Simulation summary

Within r²SCAN, monoclinic SnAg5 (C2/m, #12) is found to have a states at Fermi level with spin-orbit coupling of 0.24 per eV per atom.
orthorhombic AlMoHf (Pnma, #62) was studied in r²SCAN, where its states at Fermi level with spin-orbit coupling equals 0.50 per eV per atom.
tetragonal BiIn2Se (I4_1/amd, #141) was studied in r²SCAN+rVV10, where its states at Fermi level with spin-orbit coupling equals 0.30 per eV per atom.
Within r²SCAN, hexagonal BiRh2Sb (P-6m2, #187) is found to have a states at Fermi level with spin-orbit coupling of 0.54 per eV per atom.
ErPt4In (F-43m) was studied in r²SCAN, where its states at Fermi level with spin-orbit coupling equals 0.55 per eV per atom.
Within r²SCAN, orthorhombic Ir2TaMg (Pmmm, #47) is found to have a states at Fermi level with spin-orbit coupling of 0.48 per eV per atom and a cohesive energy with spin-orbit coupling of 6.12 eV/atom.
hexagonal Al3CuHf3Ge2 (P-62m, #189) was studied in r²SCAN, where its states at Fermi level with spin-orbit coupling equals 0.12 per eV per atom.
orthorhombic Pb3TlS4 (Pmmm, #47) was studied in r²SCAN+rVV10, where its states at Fermi level with spin-orbit coupling equals 0.23 per eV per atom.
Within r²SCAN, monoclinic Zr2NpPaN4 (P2/m, #10) is found to have a states at Fermi level with spin-orbit coupling of 0.51 per eV per atom.
tetragonal ZnAu2Ag9 (P4/mmm, #123) was studied in r²SCAN, where its states at Fermi level with spin-orbit coupling equals 0.26 per eV per atom.
La2Ni4Ga3Sn (P-4m2) was studied in r²SCAN, where its states at Fermi level with spin-orbit coupling equals 0.69 per eV per atom.
orthorhombic AlAu2Mg8 (Imm2, #44) was studied in r²SCAN, where its states at Fermi level with spin-orbit coupling equals 0.29 per eV per atom.